compound  space group  case  functional  remark  result
melilite-type Ba2FeGe2O7(1 0 1) slab  -  terminated by O over Ba, 2 O, Ge and FeO  r2SCAN+U  -  change in distance of the outermost O atoms from the slab midplane on relaxation -0.15 Å
K2MgH4  I4/mmm  Sc on Mg's site  r2SCAN with HSE06 band edges  -  number of unpaired electrons per defect of charge +1 0.00; number of unpaired electrons per defect of charge 0 1; number of unpaired electrons per defect of charge -1 2
Br6Pu2Sc  C2/m, No. 12  -  HSE06 hybrid DFT  -  calculated band gap of the monolayer 0.85 eV
Gd2Ge3Zn6(11-21) slab  P-62m, No. 189  terminated by a half layer of Zn over 4 Zn  r2SCAN meta-GGA  -  work function 3.89 eV
orthorhombic perovskite bismuth indate  Pna21, No. 33  Cl atom occupying an O lattice site, Wyckoff 4a (0.17, 0.16, 0.23), at the chemical potential limit that most favors the defect  r2SCAN with HSE06 band edges  -  formation energy (EF = Eg/2) 2.17 eV
CH5B9Br5Cs  P4/nmm  (001) surface, ending in H over C, 4 H, 4 B and 4 B  r2SCAN+rVV10  -  change in distance of the outermost H atoms from the slab midplane on relaxation 0.02 Å
Ba3Mn1.5V0.5O8  R-3m, No. 166  statistically disordered mixed crystal  HSE06 hybrid DFT  -  calculated bandgap 3.52 eV
AgZn2AlTe4  I-42m  Al on Zn's site, in the growth that favours it most  r2SCAN+rVV10 with HSE06 band edges  -  formation energy in the +1 charge state with the Fermi level at the valence band maximum -0.49 eV; formation energy in the -1 charge state with the Fermi level at the valence band maximum 3.36 eV
Sn2(BF4)F3  Pnma  (101) surface, ending in 2 F over B, from the bulk band edges  r2SCAN+rVV10  -  ionisation energy 7.27 eV
Se4SnZr  P2/m, No. 10  -  r2SCAN+rVV10  -  layer thickness between outermost atomic planes 3.16 Å; relaxation strain of the exfoliated layer -0.3 %; basal spacing of the crystal 6.17 Å; closest atomic contact between neighboring layers 3.71 Å
2H-niobium diselenide  P63/mmc, No. 194  dilute B atom occupying a Se lattice site  r2SCAN+rVV10  with a chemical potential of -0.72 eV for the replaced atom  enthalpy of dissolution of the solute from its elemental form 2.43 eV
ZnRhF5  C2/c  S on F's site, site 4e at 0 0.12 0.25  r2SCAN with HSE06 band edges  -  number of unpaired electrons per defect of charge +1 0.00; number of unpaired electrons per defect of charge 0 1; number of unpaired electrons per defect of charge -1 0.00